Relaxed structures from a DFT study of an adatom of Pt on free-standing monolayer 1T-SnSe2

They can include metastable forms and reference structures, such as a clean host or a free molecule. Learned potentials proposed many of the starting structures, and made any amorphous part.

A slab (PtSe72Sn36, charge +1, net moment 1 μB), relaxed in HSE06:
109
Lattice="22.9362 0 0 -11.4681 19.8634 0 0 0 19" pbc="T T F"
Se 2.083 1.198 7.821
Se 20.868 1.199 7.773
Se 11.478 17.47 7.795
Se 15.267 4.409 7.94
Se 19.082 4.435 7.911
Se -1.905 7.741 7.929
Se 13.361 7.716 7.939
Se 17.186 7.729 7.917
Se -3.815 11.042 7.927
Se 11.453 11.024 7.948
Se 15.285 11.024 7.923
Se -5.717 14.345 7.942
Se 13.382 14.315 7.932
Se 5.723 1.087 8.02
Se 9.548 1.099 7.994
Se 13.375 1.097 7.982
Se 17.192 1.093 7.972
Se 0.011 4.44 7.963
Se 3.806 4.409 8.014
Se 7.624 4.4 7.993
Se 11.447 4.403 7.969
Se 1.922 7.734 7.976
Se 5.728 7.72 7.988
Se 9.538 7.714 7.968
Se 0.017 11.047 7.958
Se 3.833 11.046 7.985
Se 7.641 11.039 7.984
Se 9.547 14.35 7.988
Se -1.894 14.355 7.964
Se 1.929 14.356 7.989
Se 5.744 14.357 8.009
Se -7.619 17.65 7.984
Se -3.811 17.658 7.988
Se 0.012 17.659 7.99
Se 3.836 17.656 8.007
Se 7.648 17.653 8.016
Sn 0 0.003 8.596
Sn 13.362 3.312 9.53
Sn 17.169 3.328 9.502
Sn -1.963 3.419 9.478
Sn 7.639 6.615 9.549
Sn 11.457 6.615 9.522
Sn 15.275 6.625 9.497
Sn -3.842 6.668 9.482
Sn -0.007 6.669 9.524
Sn -5.731 9.932 9.485
Sn -1.91 9.948 9.5
Sn 1.914 9.948 9.537
Sn 9.55 9.917 9.532
Sn 13.374 9.918 9.502
Sn -7.613 13.201 9.496
Sn -3.807 13.234 9.507
Sn 0.008 13.246 9.533
Sn 11.467 13.209 9.518
Sn -9.484 16.456 9.509
Sn -5.694 16.521 9.543
Sn -1.895 16.546 9.546
Sn 15.271 0 9.56
Sn 19.067 0.002 9.551
Sn 5.729 3.308 9.573
Sn 9.547 3.308 9.553
Sn 1.895 3.371 9.587
Sn 3.824 6.644 9.561
Sn 5.733 9.933 9.55
Sn 3.823 13.243 9.562
Sn 7.637 13.227 9.566
Sn 5.72 16.545 9.59
Sn 9.537 16.519 9.57
Sn 1.913 16.552 9.563
Sn -7.596 19.819 9.599
Sn -3.8 19.852 9.571
Sn 0 19.861 9.555
Se 19.127 2.231 11.043
Pt 0.187 0.092 11.111
Se 3.764 2.176 11.12
Se 7.632 2.199 11.128
Se 11.464 2.208 11.11
Se 15.292 2.221 11.092
Se 5.719 5.513 11.124
Se 9.553 5.517 11.105
Se 13.378 5.522 11.078
Se 17.2 5.529 11.051
Se -1.955 5.59 11.062
Se 1.894 5.567 11.126
Se -3.834 8.846 11.056
Se 3.819 8.842 11.117
Se 7.643 8.824 11.108
Se 11.471 8.824 11.081
Se 15.293 8.828 11.055
Se -0.011 8.852 11.088
Se -5.72 12.113 11.063
Se -1.911 12.135 11.08
Se 1.908 12.142 11.111
Se 5.734 12.134 11.127
Se 9.567 12.132 11.101
Se 13.388 12.129 11.063
Se -7.598 15.367 11.082
Se -3.803 15.424 11.1
Se 0.004 15.443 11.114
Se 3.818 15.446 11.139
Se 7.644 15.441 11.145
Se 11.494 15.453 11.066
Se -5.693 18.722 11.14
Se -1.897 18.749 11.125
Se 9.51 18.749 11.138
Se 1.91 18.763 11.127
Se 5.727 18.767 11.137
Se -0.138 2.468 11.189
Se -9.372 18.508 11.227

A slab (PtSe72Sn36, charge +1, net moment 1 μB), relaxed in HSE06:
109
Lattice="22.9362 0 0 -11.4681 19.8634 0 0 0 19" pbc="T T F"
Se 0.201 4.492 7.627
Se 18.916 4.491 7.622
Se 3.901 4.44 7.742
Se 15.214 4.44 7.732
Se 9.556 14.267 7.747
Se 5.753 1.074 7.812
Se 9.556 1.074 7.798
Se 13.361 1.072 7.805
Se 7.667 4.418 7.756
Se 11.445 4.417 7.751
Se 9.556 7.748 7.759
Se 1.942 7.773 7.811
Se 5.763 7.76 7.77
Se 13.35 7.761 7.762
Se 17.173 7.773 7.803
Se 7.638 11.06 7.805
Se 11.474 11.06 7.802
Se 1.935 1.067 7.874
Se 17.182 1.066 7.867
Se 21.026 1.067 7.862
Se -1.909 7.628 7.936
Se -3.805 10.999 7.911
Se -0.014 10.998 7.914
Se 3.822 11.069 7.858
Se 15.293 11.07 7.853
Se -5.726 14.331 7.898
Se -1.91 14.31 7.903
Se 1.904 14.329 7.899
Se 5.749 14.401 7.897
Se 13.365 14.403 7.896
Se -7.654 17.644 7.9
Se -3.821 17.619 7.866
Se -0.002 17.618 7.864
Se 3.832 17.643 7.897
Se 7.712 17.792 8.061
Se 11.402 17.794 8.064
Sn -1.91 3.496 8.646
Sn 5.806 3.311 9.335
Sn 9.557 3.307 9.336
Sn 13.308 3.311 9.326
Sn 2.069 3.366 9.317
Sn 17.046 3.366 9.309
Sn 7.668 6.631 9.332
Sn 11.446 6.631 9.327
Sn 3.898 6.664 9.335
Sn 15.216 6.664 9.325
Sn 9.557 9.934 9.349
Sn 9.557 16.327 9.268
Sn 3.886 0 9.436
Sn 15.228 0 9.429
Sn 0.114 6.635 9.391
Sn 19.001 6.635 9.386
Sn 1.929 9.937 9.441
Sn 5.745 9.946 9.383
Sn 13.369 9.946 9.376
Sn 17.185 9.937 9.435
Sn -7.637 13.245 9.45
Sn 7.618 13.216 9.41
Sn 11.496 13.216 9.408
Sn -1.911 16.535 9.445
Sn -3.801 19.853 9.388
Sn -0.02 19.853 9.385
Sn -1.911 9.903 9.509
Sn -3.815 13.221 9.475
Sn -0.007 13.221 9.476
Sn 3.814 13.245 9.453
Sn -5.716 16.54 9.456
Sn 1.894 16.54 9.454
Sn -9.528 16.57 9.511
Sn 5.706 16.57 9.509
Sn 0.127 0.145 9.613
Sn 18.987 0.144 9.61
Se 3.928 2.246 10.933
Se 7.675 2.221 10.925
Se 11.442 2.221 10.92
Se 15.186 2.247 10.924
Se -1.912 5.119 10.865
Se 5.773 5.53 10.896
Se 9.559 5.531 10.896
Se 13.343 5.53 10.888
Se 2.015 5.563 10.905
Se 17.097 5.563 10.897
Se 7.664 8.838 10.917
Se 11.452 8.837 10.912
Se 15.249 8.834 10.946
Se 9.558 12.15 10.935
Se -3.84 8.767 11.024
Se 0.016 8.767 11.028
Se 3.866 8.835 10.954
Se -5.738 12.11 11.02
Se 1.916 12.111 11.024
Se 5.752 12.147 10.991
Se 13.363 12.145 10.987
Se -7.632 15.429 11.039
Se -3.816 15.437 11.025
Se -0.006 15.438 11.025
Se 3.81 15.431 11.038
Se 7.706 15.482 10.989
Se 11.407 15.481 10.989
Se -5.697 18.766 10.996
Se -1.91 18.764 10.975
Se 1.876 18.767 10.992
Pt 21.024 2.601 11.137
Se -1.911 12.115 11.052
Se -9.48 18.745 11.075
Se 5.657 18.746 11.071
Se 0.502 2.31 11.19
Se 18.611 2.31 11.184
Se 21.024 0.094 11.378

A slab (PtSe72Sn36), relaxed in HSE06:
109
Lattice="22.9362 0 0 -11.4681 19.8634 0 0 0 19" pbc="T T F"
Se 2.071 1.193 7.814
Se 20.865 1.196 7.816
Se 11.471 17.473 7.813
Se -3.827 11.035 7.942
Se 0 11.037 7.94
Se -1.914 14.347 7.935
Se 1.909 14.345 7.939
Se -0.003 17.661 7.941
Se 5.728 1.1 8.005
Se 9.551 1.112 7.968
Se 13.381 1.111 7.966
Se 17.204 1.096 7.997
Se 3.817 4.417 8.008
Se 7.632 4.413 7.993
Se 11.463 4.417 7.976
Se 15.296 4.411 7.98
Se 19.121 4.416 7.998
Se -0.002 4.46 7.984
Se -1.915 7.734 7.96
Se 1.916 7.736 7.968
Se 5.734 7.721 7.984
Se 9.551 7.728 7.986
Se 13.375 7.728 7.977
Se 17.197 7.72 7.966
Se 3.825 11.034 7.957
Se 7.648 11.037 7.984
Se 11.463 11.048 7.992
Se 15.281 11.036 7.969
Se -5.733 14.339 7.957
Se 5.727 14.336 7.967
Se 9.552 14.35 8.007
Se 13.381 14.353 8.005
Se -7.612 17.638 7.987
Se 7.605 17.635 7.983
Se -3.817 17.659 7.957
Se 3.813 17.656 7.959
Sn 0 -0.001 8.648
Sn 9.555 3.313 9.543
Sn 13.377 3.314 9.537
Sn -3.827 6.649 9.542
Sn 11.466 6.623 9.541
Sn 15.287 6.622 9.537
Sn -0.002 6.657 9.543
Sn -5.733 9.936 9.518
Sn -1.914 9.943 9.506
Sn 1.909 9.943 9.516
Sn 5.728 9.936 9.538
Sn 13.377 9.932 9.543
Sn -7.626 13.229 9.543
Sn -3.817 13.238 9.504
Sn -0.003 13.244 9.493
Sn 3.812 13.239 9.515
Sn -5.704 16.535 9.537
Sn 5.702 16.537 9.541
Sn -1.905 16.55 9.503
Sn 1.9 16.55 9.505
Sn -3.802 19.854 9.543
Sn -0.003 19.861 9.517
Sn 3.796 19.853 9.541
Sn 5.731 3.31 9.575
Sn 17.202 3.311 9.563
Sn -1.91 3.37 9.577
Sn 1.905 3.37 9.576
Sn 3.822 6.649 9.557
Sn 7.644 6.622 9.553
Sn 9.556 9.933 9.553
Sn 7.621 13.229 9.556
Sn 11.468 13.245 9.575
Sn -9.504 16.529 9.584
Sn 9.501 16.528 9.574
Sn -7.597 19.83 9.585
Sn 7.594 19.832 9.576
Pt 22.93 0.006 11.137
Se 3.801 2.195 11.114
Se 7.654 2.202 11.112
Se 11.468 2.203 11.092
Se 15.28 2.206 11.104
Se 19.127 2.199 11.108
Se 5.733 5.525 11.119
Se 9.56 5.518 11.107
Se 13.376 5.52 11.1
Se 17.198 5.528 11.104
Se -1.931 5.6 11.116
Se 1.924 5.595 11.122
Se 7.641 8.831 11.108
Se 11.469 8.826 11.107
Se 15.295 8.831 11.093
Se -3.832 8.857 11.086
Se -0.005 8.862 11.086
Se 3.823 8.855 11.102
Se -5.717 12.126 11.086
Se -1.909 12.145 11.065
Se 1.9 12.146 11.072
Se 5.711 12.126 11.101
Se 9.551 12.137 11.118
Se 13.388 12.134 11.112
Se -7.584 15.399 11.117
Se -3.795 15.434 11.079
Se -0.003 15.445 11.064
Se 3.791 15.437 11.085
Se 7.585 15.401 11.121
Se 11.468 15.474 11.113
Se -5.659 18.732 11.117
Se 5.653 18.735 11.115
Se -1.891 18.752 11.086
Se 1.882 18.754 11.085
Se -0.003 2.43 11.186
Se -9.377 18.656 11.187
Se 9.364 18.652 11.184

A slab (PtSe72Sn36, charge +2), relaxed in rev-vdW-DF2:
109
Lattice="23.0873 0 0 -11.5437 19.9942 0 0 0 19" pbc="T T F"
Se 0.179 4.543 7.606
Se 19.06 4.544 7.605
Se 3.908 4.485 7.698
Se 7.715 4.461 7.715
Se 11.524 4.461 7.714
Se 15.331 4.486 7.696
Se 9.619 7.81 7.74
Se 13.448 7.824 7.75
Se 21.163 0.994 7.776
Se 1.943 1.068 7.821
Se 5.783 1.083 7.763
Se 9.62 1.086 7.752
Se 13.456 1.083 7.762
Se 17.294 1.068 7.818
Se 1.922 7.821 7.812
Se 5.791 7.823 7.751
Se 17.317 7.822 7.81
Se 7.684 11.135 7.801
Se 11.555 11.135 7.8
Se 9.62 14.363 7.751
Se -3.849 17.731 7.829
Se 0.002 17.731 7.829
Se -1.923 7.702 7.94
Se -3.828 11.073 7.916
Se -0.02 11.073 7.917
Se 3.837 11.137 7.857
Se 15.402 11.137 7.856
Se -5.762 14.418 7.885
Se -1.924 14.399 7.89
Se 1.915 14.418 7.885
Se 5.782 14.482 7.885
Se 13.458 14.482 7.885
Se -7.704 17.751 7.866
Se 3.856 17.751 7.865
Se 7.754 17.886 8.023
Se 11.486 17.887 8.025
Sn -1.924 3.43 8.582
Sn 5.84 3.331 9.322
Sn 9.62 3.327 9.329
Sn 13.399 3.331 9.32
Sn 2.083 3.381 9.296
Sn 17.156 3.381 9.294
Sn 3.91 6.714 9.348
Sn 7.715 6.677 9.34
Sn 11.525 6.677 9.339
Sn 15.329 6.714 9.346
Sn 9.62 16.442 9.305
Sn 0.081 6.669 9.438
Sn 19.158 6.669 9.436
Sn 5.781 10.014 9.414
Sn 9.62 10 9.379
Sn 13.458 10.014 9.412
Sn 7.671 13.302 9.444
Sn 11.569 13.302 9.444
Sn -7.63 19.984 9.428
Sn -3.827 19.983 9.38
Sn -0.02 19.983 9.38
Sn 3.783 19.984 9.427
Sn 1.936 10.003 9.483
Sn 17.304 10.003 9.481
Sn -7.683 13.329 9.485
Sn -3.841 13.318 9.51
Sn -0.006 13.318 9.51
Sn 3.835 13.329 9.486
Sn -5.752 16.648 9.468
Sn -1.924 16.648 9.454
Sn 1.905 16.649 9.468
Sn -9.584 16.663 9.526
Sn 5.737 16.664 9.525
Sn 0.138 0.113 9.596
Sn 19.103 0.114 9.592
Sn -1.924 9.991 9.553
Se 2.014 5.576 10.949
Se 5.796 5.552 10.933
Se 9.62 5.553 10.935
Se 13.444 5.552 10.931
Se 17.226 5.576 10.947
Se 7.72 2.234 10.951
Se 11.519 2.235 10.95
Se 3.94 2.254 10.956
Se 15.299 2.254 10.954
Se -1.924 5.196 10.968
Se 3.889 8.882 11.022
Se 7.709 8.881 10.978
Se 11.531 8.881 10.977
Se 15.35 8.882 11.02
Se 9.62 12.221 11.01
Se -5.734 18.896 11.033
Se -1.924 18.897 11.012
Se 1.888 18.896 11.033
Pt 21.164 2.661 11.09
Se -3.844 8.807 11.101
Se -0.004 8.807 11.103
Se -5.768 12.192 11.101
Se -1.924 12.208 11.133
Se 1.921 12.192 11.102
Se 5.787 12.223 11.063
Se 13.452 12.223 11.062
Se -7.674 15.531 11.1
Se 3.827 15.531 11.1
Se -3.841 15.552 11.083
Se -0.007 15.553 11.083
Se 7.753 15.59 11.058
Se 11.487 15.589 11.058
Se -9.539 18.867 11.114
Se 5.693 18.869 11.112
Se 0.506 2.334 11.201
Se 18.734 2.334 11.197
Se 21.163 0.118 11.395

A slab (PtSe72Sn36, charge +1, net moment 1 μB), relaxed in rev-vdW-DF2:
109
Lattice="23.0873 0 0 -11.5437 19.9942 0 0 0 19" pbc="T T F"
Se 2.102 1.212 7.754
Se 20.983 1.215 7.753
Se 11.545 17.568 7.753
Se -0.005 4.483 7.938
Se 3.882 4.462 7.917
Se 1.92 7.789 7.926
Se 5.789 7.775 7.922
Se 3.838 11.113 7.922
Se 7.705 11.093 7.921
Se 5.758 14.437 7.926
Se 9.62 14.402 7.916
Se 7.659 17.758 7.937
Se 5.784 1.101 7.985
Se 9.617 1.108 7.999
Se 13.463 1.113 7.992
Se 17.309 1.102 7.979
Se 7.716 4.436 7.959
Se 11.553 4.436 7.984
Se 15.398 4.439 7.989
Se 19.243 4.453 7.979
Se -1.94 7.789 7.97
Se 9.635 7.766 7.954
Se 13.478 7.77 7.984
Se 17.311 7.778 7.991
Se -3.862 11.122 7.995
Se -0.019 11.122 7.959
Se 11.56 11.094 7.957
Se 15.393 11.112 7.998
Se -5.78 14.449 8.021
Se 13.482 14.435 7.984
Se -1.945 14.453 7.999
Se 1.902 14.45 7.959
Se -7.672 17.759 8.006
Se -3.86 17.776 8.022
Se -0.019 17.778 7.996
Se 3.827 17.78 7.97
Sn 23.082 0.002 8.544
Sn 1.965 3.438 9.509
Sn 3.864 6.709 9.525
Sn 7.706 6.669 9.549
Sn 1.922 10.012 9.535
Sn 5.767 10 9.52
Sn 9.621 9.986 9.548
Sn 3.834 13.324 9.535
Sn 7.665 13.293 9.524
Sn 9.548 16.572 9.508
Sn 7.715 0.001 9.617
Sn 11.542 -0.001 9.602
Sn 5.794 3.348 9.56
Sn 9.63 3.336 9.589
Sn 13.47 3.333 9.596
Sn 17.315 3.333 9.588
Sn -1.924 3.396 9.57
Sn -3.854 6.69 9.588
Sn 0.004 6.713 9.555
Sn 11.549 6.662 9.579
Sn 15.392 6.662 9.595
Sn -5.772 9.999 9.6
Sn -1.928 10.014 9.578
Sn 13.47 9.987 9.588
Sn -7.687 13.312 9.616
Sn -3.849 13.33 9.615
Sn -0.007 13.333 9.575
Sn 11.542 13.302 9.558
Sn -9.591 16.62 9.589
Sn 5.732 16.634 9.554
Sn -5.755 16.652 9.641
Sn -1.925 16.662 9.616
Sn 1.908 16.657 9.579
Sn -7.644 19.989 9.589
Sn 3.823 19.987 9.589
Sn 7.64 19.962 9.571
Pt 22.97 0.068 11.096
Se 3.815 2.242 11.131
Se 1.956 5.623 11.136
Se 5.766 5.568 11.141
Se 3.858 8.906 11.132
Se 7.686 8.893 11.139
Se 5.76 12.2 11.131
Se 9.605 12.218 11.139
Se 7.651 15.489 11.135
Se 11.509 15.569 11.13
Se 7.685 2.236 11.19
Se 11.546 2.223 11.199
Se 15.406 2.212 11.191
Se 19.286 2.195 11.156
Se 0.103 2.456 11.247
Se 17.331 5.547 11.191
Se -1.909 5.592 11.183
Se 9.615 5.563 11.174
Se 13.468 5.554 11.193
Se -3.842 8.892 11.197
Se 0.01 8.906 11.163
Se 11.534 8.887 11.173
Se 15.392 8.884 11.198
Se -5.774 12.21 11.219
Se -1.917 12.219 11.194
Se 1.929 12.216 11.152
Se 13.45 12.221 11.188
Se -7.692 15.539 11.228
Se -3.842 15.547 11.23
Se 0.003 15.545 11.194
Se 3.836 15.532 11.162
Se 9.469 18.676 11.247
Se -9.544 18.839 11.225
Se -5.76 18.886 11.229
Se -1.917 18.889 11.22
Se 1.922 18.876 11.198
Se 5.746 18.85 11.183

A slab (PtSe72Sn36), relaxed in rev-vdW-DF2:
109
Lattice="23.0873 0 0 -11.5437 19.9942 0 0 0 19" pbc="T T F"
Se 2.098 1.211 7.765
Se 20.991 1.21 7.763
Se 11.544 17.573 7.763
Se 5.781 1.106 7.977
Se 9.619 1.113 7.967
Se 13.468 1.113 7.966
Se 17.307 1.106 7.974
Se 7.692 4.441 7.971
Se 11.543 4.441 7.965
Se 15.395 4.441 7.967
Se 0.001 4.505 7.961
Se 3.848 4.453 7.979
Se 19.24 4.453 7.974
Se -1.929 7.787 7.969
Se 1.93 7.787 7.971
Se 5.773 7.774 7.97
Se 9.617 7.776 7.966
Se 13.47 7.776 7.965
Se 17.315 7.774 7.966
Se -3.843 11.11 7.964
Se 0.001 11.112 7.967
Se 3.844 11.11 7.966
Se 7.697 11.107 7.968
Se 11.544 11.111 7.968
Se 15.39 11.107 7.966
Se -5.764 14.429 7.968
Se -1.919 14.438 7.965
Se 1.92 14.437 7.965
Se 5.765 14.428 7.968
Se 9.611 14.435 7.975
Se 13.477 14.435 7.975
Se -7.641 17.742 7.96
Se 7.643 17.742 7.958
Se -3.835 17.772 7.969
Se 0 17.767 7.964
Se 3.834 17.772 7.967
Sn 0 0 8.57
Sn 5.772 3.332 9.586
Sn 9.621 3.334 9.57
Sn 13.467 3.334 9.568
Sn 17.315 3.332 9.581
Sn -1.928 3.399 9.574
Sn 1.929 3.398 9.578
Sn -3.852 6.69 9.578
Sn 0 6.701 9.581
Sn 3.853 6.69 9.582
Sn 7.698 6.664 9.571
Sn 11.544 6.664 9.563
Sn 15.39 6.664 9.568
Sn -5.767 9.999 9.564
Sn -1.924 10.005 9.569
Sn 1.925 10.005 9.571
Sn 5.768 9.999 9.568
Sn 9.621 9.995 9.57
Sn 13.467 9.995 9.568
Sn -7.675 13.312 9.578
Sn -3.84 13.325 9.568
Sn 0 13.329 9.565
Sn 3.841 13.325 9.569
Sn 7.676 13.313 9.579
Sn 11.544 13.329 9.582
Sn -9.564 16.624 9.575
Sn -5.74 16.643 9.579
Sn 5.74 16.644 9.576
Sn 9.564 16.624 9.574
Sn -1.916 16.658 9.569
Sn 1.917 16.658 9.568
Sn -7.635 19.964 9.577
Sn -3.823 19.985 9.58
Sn 0 19.989 9.565
Sn 3.824 19.985 9.577
Sn 7.635 19.965 9.575
Pt 0.001 0 11.111
Se 3.827 2.208 11.162
Se 7.699 2.22 11.172
Se 11.544 2.219 11.166
Se 15.389 2.221 11.169
Se 19.26 2.21 11.159
Se -0.001 2.418 11.237
Se -1.936 5.617 11.182
Se 1.935 5.617 11.185
Se 5.773 5.556 11.174
Se 9.626 5.556 11.167
Se 13.463 5.556 11.165
Se 17.315 5.556 11.169
Se -3.859 8.9 11.175
Se -0.001 8.909 11.179
Se 3.859 8.9 11.178
Se 7.695 8.887 11.168
Se 11.545 8.881 11.166
Se 15.393 8.887 11.165
Se -5.765 12.202 11.174
Se -1.922 12.22 11.17
Se 1.922 12.22 11.17
Se 5.766 12.203 11.176
Se 9.619 12.217 11.171
Se 13.47 12.217 11.17
Se -7.645 15.509 11.182
Se -3.828 15.54 11.177
Se 0.001 15.549 11.169
Se 3.829 15.541 11.176
Se 7.646 15.51 11.181
Se 11.543 15.575 11.159
Se -9.449 18.784 11.237
Se 9.45 18.785 11.235
Se -5.71 18.86 11.183
Se -1.906 18.885 11.175
Se 1.907 18.886 11.174
Se 5.71 18.861 11.18
